LAK on r²SCAN geometries predicts that an O atom (bonded to 2 In and 2 Ga at 1.94 to 2.22 Å) in amorphous In-Ga-Zn oxide (In:Ga:Zn = 4:2:3) (defect-free, quenched sample 1) (remark: such values missed their lab check; a learned potential made the glass) has an electric quadrupole coupling constant C_Q of the O-17 nucleus of 2.70 MHz.
DFT (r2SCAN) predicts that an O atom (bonded to 2 In and 2 Zn; 3.82 Å from the defect) at interstitial H (charge -1; as H on metal; nearest metals Zn at 1.5 Å, Ga at 2.5 Å, Ga at 2.7 Å, In at 2.9 Å and Ga at 3.0 Å) in a-InGaZnO4 cooled at a rate of 3 × 10¹² K/s (remark: such values missed their lab check; a learned potential made the glass; usually not the lowest form at this charge; includes a lasting rearrangement of the glass) has an electric quadrupole coupling constant C_Q of the O-17 nucleus of -1.69 MHz and an EFG asymmetry parameter η of 0.27.
DFT (r2SCAN) predicts that an O atom (bonded to 4 Zn; 3.05 Å from the defect) at interstitial H (charge -1; as H on metal; nearest metals Zn at 1.6 Å, Zn at 1.7 Å, Zn at 2.4 Å, Zn at 2.6 Å and Zn at 3.1 Å) in indium zinc oxide (amorphous, 1 In per 5 Zn) (remark: such values missed their lab check; a learned potential made the glass; usually not the lowest form at this charge; the sign means little, as η is near 1) has an electric quadrupole coupling constant C_Q of the O-17 nucleus of 2.07 MHz and an EFG asymmetry parameter η of 0.97.
HSE06 on r²SCAN geometries predicts that an O atom (bonded to 1 In and 2 Ga; 3.94 Å from the defect) at an O vacancy (charge +2; the missing O was bonded to 1 Ga and 3 Zn; nearest metals Zn at 2.2 Å, Zn at 2.4 Å, Ga at 2.7 Å, Zn at 2.9 Å and In at 3.5 Å) in amorphous In-Ga-Zn-O (In:Ga:Zn = 1:2:1) (remark: such values missed their lab check; a learned potential made the glass) has an electric quadrupole coupling constant C_Q of the O-17 nucleus of 4.50 MHz.
LAK on r²SCAN geometries predicts that an O atom (bonded to 3 Ga; 2.77 Å from the defect) at an O vacancy (charge 0; the missing O was bonded to 3 Ga; nearest metals Ga at 1.4 Å, Ga at 1.6 Å, Ga at 2.1 Å, Ga at 3.0 Å and Ga at 3.4 Å) in amorphous Ga2O3 (remark: such values missed their lab check; a learned potential made the glass) has an electric quadrupole coupling constant C_Q of the O-17 nucleus of 6.21 MHz.
HSE06 on r²SCAN geometries predicts that an O atom (bonded to 3 In and 1 Zn; 3.52 Å from the defect) at an O vacancy (charge +2; the missing O was bonded to 4 In; nearest metals In at 2.1 Å, In at 2.3 Å, In at 2.6 Å, In at 2.7 Å and Zn at 3.0 Å) in indium zinc oxide (amorphous, 1 In per 1 Zn) (remark: such values missed their lab check; a learned potential made the glass; includes a lasting rearrangement of the glass) has an electric quadrupole coupling constant C_Q of the O-17 nucleus of -2.53 MHz.
DFT (r2SCAN) gives an O atom (bonded to 1 Ga and 2 Zn; 3.65 Å from the defect) at an O vacancy (charge +2; the missing O was bonded to 1 In and 3 Zn; nearest metals In at 1.6 Å, Zn at 2.5 Å, Zn at 2.5 Å, Zn at 2.7 Å and Ga at 3.0 Å) in amorphous In-Ga-Zn-O (In:Ga:Zn = 1:1:4) (remark: such values missed their lab check; a learned potential made the glass) an electric quadrupole coupling constant C_Q of the O-17 nucleus of -4.54 MHz and an EFG asymmetry parameter η of 0.73.
LAK on r²SCAN geometries predicts that an O atom (bonded to 2 In and 2 Ga; 2.58 Å from the defect) at interstitial H (charge -1; as H on metal; nearest metals In at 1.8 Å, Ga at 1.8 Å, Zn at 2.8 Å, Ga at 3.0 Å and In at 3.1 Å) in amorphous In-Ga-Zn-O (In:Ga:Zn = 2:3:1) (remark: such values missed their lab check; a learned potential made the glass; usually not the lowest form at this charge) has an electric quadrupole coupling constant C_Q of the O-17 nucleus of 4.47 MHz.
HSE06 on r²SCAN geometries predicts that an O atom (bonded to 1 In, 2 Ga and 1 Zn at 1.94 to 2.09 Å) in amorphous In-Ga-Zn-O (In:Ga:Zn = 1:3:2) (pristine structure from quench run 7) (remark: such values missed their lab check; a learned potential made the glass) has an electric quadrupole coupling constant C_Q of the O-17 nucleus of 1.89 MHz.
DFT (r2SCAN) gives an O atom (neighbours Zn at 1.93 Å (which has 4 O), Zn at 1.98 Å (4 O), Zn at 2.00 Å (4 O), In at 2.11 Å (5 O); 2.29 Å from the defect) at an O vacancy (charge +2; the missing O was bonded to 1 Ga and 3 Zn; nearest metals Ga at 1.8 Å, Zn at 2.0 Å, Zn at 2.2 Å, Zn at 2.7 Å and In at 3.6 Å) in amorphous In-Ga-Zn-O (In:Ga:Zn = 2:1:2) (remark: such values missed their lab check; a learned potential made the glass) an electric quadrupole coupling constant C_Q of the O-17 nucleus of -2.25 MHz and an EFG asymmetry parameter η of 0.54.
LAK on r²SCAN geometries gives an O atom (bonded to 1 Ga and 2 Zn; 3.39 Å from the defect) at interstitial H (charge -1; as H on metal; nearest metals Zn at 1.7 Å, Ga at 1.7 Å, Ga at 3.1 Å, Ga at 3.4 Å and Zn at 3.5 Å) in amorphous In-Ga-Zn-O (In:Ga:Zn = 2:2:1) (remark: such values missed their lab check; a learned potential made the glass; usually not the lowest form at this charge) an electric quadrupole coupling constant C_Q of the O-17 nucleus of 3.53 MHz.
LAK on r²SCAN geometries gives an O atom (bonded to 2 In and 2 Zn at 1.95 to 2.30 Å) in amorphous In-Ga-Zn-O (In:Ga:Zn = 3:1:2) (pristine structure from quench run 3) (remark: such values missed their lab check; a learned potential made the glass; the sign means little, as η is near 1) an electric quadrupole coupling constant C_Q of the O-17 nucleus of 2.36 MHz.
HSE06 on r²SCAN geometries gives an O atom (bonded to 3 In; 3.12 Å from the defect) at interstitial H (charge -1; as H on metal; nearest metals Zn at 1.7 Å, Zn at 1.8 Å, In at 2.1 Å, In at 3.1 Å and In at 3.3 Å) in amorphous In-Ga-Zn-O (In:Ga:Zn = 2:1:1) (remark: such values missed their lab check; a learned potential made the glass; usually not the lowest form at this charge) an electric quadrupole coupling constant C_Q of the O-17 nucleus of 3.85 MHz.
HSE06 on r²SCAN geometries predicts that an O atom (bonded to 3 In and 1 Zn; 3.20 Å from the defect) at an O vacancy holding two H (charge +2; as one H on metal and a hydroxyl; the missing O was bonded to 4 In and 1 Zn; nearest metals Zn at 2.0 Å, In at 2.3 Å, In at 2.6 Å, In at 2.7 Å and In at 2.8 Å) in indium zinc oxide (amorphous, 5 In per 1 Zn) (remark: such values missed their lab check; a learned potential made the glass) has an electric quadrupole coupling constant C_Q of the O-17 nucleus of -3.21 MHz.
HSE06 on r²SCAN geometries gives an O atom (bonded to 1 Ga and 2 Zn; to 2 Ga and 2 Zn without the defect; 2.99 Å from the defect) at interstitial H (charge -1; as H on metal; nearest metals Zn at 1.6 Å, Zn at 1.6 Å, Zn at 2.6 Å, Zn at 2.8 Å and Zn at 3.5 Å) in amorphous Ga-Zn oxide (Ga:Zn = 1:2) (remark: such values missed their lab check; a learned potential made the glass; usually not the lowest form at this charge; includes a lasting rearrangement of the glass; the sign means little, as η is near 1) an electric quadrupole coupling constant C_Q of the O-17 nucleus of 1.98 MHz.
HSE06 on r²SCAN geometries gives an O atom (neighbours Ga at 1.87 Å (which has 4 O), Zn at 1.91 Å (5 O), Zn at 2.15 Å (3 O), In at 2.37 Å (5 O); 3.12 Å from the defect) at an O vacancy holding one H (charge -1; as H on metal; the missing O was bonded to 2 In, 1 Ga and 1 Zn; nearest metals In at 2.1 Å, Zn at 2.1 Å, Ga at 2.1 Å, In at 2.2 Å and Zn at 3.3 Å) in amorphous In-Ga-Zn-O (In:Ga:Zn = 2:1:3) (remark: such values missed their lab check; a learned potential made the glass; metals trap two of the electrons, and in HSE06 such forms are almost never as stable as charge +1; includes a lasting rearrangement of the glass) an electric quadrupole coupling constant C_Q of the O-17 nucleus of 2.75 MHz and an EFG asymmetry parameter η of 0.12.
HSE06 on r²SCAN geometries predicts that an O atom (bonded to 3 In and 1 Ga; to 2 In and 1 Ga without the defect; 2.48 Å from the defect) at an O vacancy (charge +2; the missing O was bonded to 2 In and 1 Ga; nearest metals In at 2.1 Å, Ga at 2.5 Å, In at 2.6 Å, In at 3.2 Å and In at 3.3 Å) in indium gallium oxide (amorphous, 1 In per 1 Ga) (remark: such values missed their lab check; a learned potential made the glass; includes a lasting rearrangement of the glass) has an electric quadrupole coupling constant C_Q of the O-17 nucleus of 3.78 MHz.
DFT (r2SCAN) gives an O atom (bonded to 1 In and 3 Zn; 3.99 Å from the defect) at interstitial H (charge -1; as a hydroxyl; nearest metals Zn at 2.4 Å, In at 2.6 Å, In at 2.8 Å, In at 2.9 Å and In at 3.1 Å) in amorphous In-Ga-Zn oxide (In:Ga:Zn = 5:1:6) (remark: such values missed their lab check; a learned potential made the glass; metals trap two of the electrons, and in HSE06 such forms are almost never as stable as charge +1; includes a lasting rearrangement of the glass) an electric quadrupole coupling constant C_Q of the O-17 nucleus of -1.58 MHz and an EFG asymmetry parameter η of 0.77.
HSE06 on r²SCAN geometries predicts that an O atom (bonded to 2 In and 2 Ga at 1.87 to 2.39 Å) in amorphous In-Ga-Zn-O (In:Ga:Zn = 3:2:1) (pristine structure from quench run 1) (remark: such values missed their lab check; a learned potential made the glass) has an electric quadrupole coupling constant C_Q of the O-17 nucleus of 2.56 MHz.
HSE06 on r²SCAN geometries predicts that an O atom (bonded to 1 In and 2 Ga; 2.91 Å from the defect) at an O vacancy (charge +2; the missing O was bonded to 1 In and 2 Ga; nearest metals Ga at 2.1 Å, In at 2.3 Å, Ga at 2.8 Å, In at 3.4 Å and Ga at 3.4 Å) in indium gallium oxide (amorphous, 3 In per 1 Ga) (remark: such values missed their lab check; a learned potential made the glass; includes a lasting rearrangement of the glass; the sign means little, as η is near 1) has an electric quadrupole coupling constant C_Q of the O-17 nucleus of -4.95 MHz.
DFT (r2SCAN) predicts that an O atom (bonded to 2 In, 1 Ga and 1 Zn at 1.99 to 2.18 Å) in amorphous In-Ga-Zn oxide (In:Ga:Zn = 3:1:1) (defect-free, quenched sample 1) (remark: such values missed their lab check; a learned potential made the glass) has an electric quadrupole coupling constant C_Q of the O-17 nucleus of 2.36 MHz and an EFG asymmetry parameter η of 0.86.
HSE06 on r²SCAN geometries predicts that an O atom (bonded to 3 Ga; 2.98 Å from the defect) at an O vacancy holding one H (charge +1; as H on metal; the missing O was bonded to 3 Ga; nearest metals Ga at 1.8 Å, Ga at 2.2 Å, Ga at 2.4 Å, Ga at 3.3 Å and Ga at 3.5 Å) in amorphous Ga-Zn oxide (Ga:Zn = 5:1) (remark: such values missed their lab check; a learned potential made the glass) has an electric quadrupole coupling constant C_Q of the O-17 nucleus of 6.14 MHz.
LAK on r²SCAN geometries gives an O atom (bonded to 1 In, 1 Ga and 2 Zn; 3.37 Å from the defect) at interstitial H (charge -1; as a hydroxyl; nearest metals Zn at 2.6 Å, Zn at 2.6 Å, Ga at 2.6 Å, Ga at 2.6 Å and In at 2.9 Å) in amorphous In-Ga-Zn oxide (In:Ga:Zn = 1:1:2) (remark: such values missed their lab check; a learned potential made the glass; metals trap two of the electrons, and in HSE06 such forms are almost never as stable as charge +1; includes a lasting rearrangement of the glass) an electric quadrupole coupling constant C_Q of the O-17 nucleus of -4.50 MHz.